* CuCrHfS4 (space group No. 10): r2SCAN meta-GGA Cr-site μ_spin magnitude (incl. SOC) 2.74 Bohr magnetons
* Cr(NH3)F3 (space group Aem2): r2SCAN+U+rVV10 average atomic basin volume of chromium from Bader analysis 7.6 Å^3, average atomic basin volume of nitrogen from Bader analysis 13.9 Å^3, average atomic basin volume of hydrogen from Bader analysis 2.7 Å^3, average atomic basin volume of fluorine from Bader analysis 14.0 Å^3